DFT results

In₆As₅P in Cm by PET-OMat-S (machine-learned potential) -> formation energy per atom -0.23 eV per atom
MoSTe in P6₃mc by PBE+D3(BJ) -> formation energy per atom -0.60 eV per atom
InGaAlSb₂As in C2 by MACE-MPA-0 (machine-learned potential) -> formation energy per atom -0.19 eV per atom
alpha-GeSe in Pnma, sheet, 1 layer by PET-MAD-S 1.6 (machine-learned potential) (remark: doubtful: it includes the strain energy of another functional's geometry) -> formation energy per atom -0.11 eV per atom